nickel monosilicide (NiSi) [Pnma], substitutional Os impurity at the Si site by r2SCAN (remark: not checked against measurements) => dissolution energy of Os with elemental bulk Os and Si as reference states 3.15 eV
the reaction CH3CH2OH* → CH3CH2O* + H* on Mo(110) precovered with 2.3 (Cp) per nm², 1.75 nm² cell by harmonic transition-state theory on optB88-vdW//rev-vdW-DF2 (remark: the same calculation in rev-vdW-DF2 missed its lab check on clean surfaces' barriers) => lg(k_fwd/s⁻¹) at 200 °C 10.8, lg(k_fwd/s⁻¹) at 300 °C 11.2, lg(k_fwd/s⁻¹) at 400 °C 11.5, 300 °C reverse rate constant per site at unit coverages, log10(k/s⁻¹) -3.2
4H-silicon carbide, substitutional Ru impurity at the Si site, 4H polytype, charge -1, spin 1/2, on the hexagonal site of Si, about Cs symmetry, nucleus: Si with 4 C at 1.87 to 1.90 Å, 3.09 Å from the atom with the most spin, mean of 2 alike by HSE06 (remark: the isotropic part lacks core polarization) => ²⁹Si A-tensor principal component of least magnitude -10.0 MHz, intermediate-magnitude principal value of the ²⁹Si hyperfine tensor -10.6 MHz, ²⁹Si HF tensor principal value Aii (largest in magnitude) -12.4 MHz
TaAs [I41md], free-standing 1.17 nm thick (001) film, 8 atomic layers, unlike faces with the top one Ta-terminated, with 8.4 O atoms/nm² adsorbed in an ordered layer on the top face, 300 K, current along the more conductive in-plane <100> axis by PBEsol on rescaled r2SCAN geometries (remark: not checked against measurements) => ballistic conductance per unit width at E − EF = -0.2 eV 6.87 G₀/nm, ballistic conductance per unit width at E − EF = -0.1 eV 5.90 G₀/nm, ballistic conductance per unit width at E − EF = +0.1 eV 4.03 G₀/nm, ballistic conductance per unit width at E − EF = +0.2 eV 3.93 G₀/nm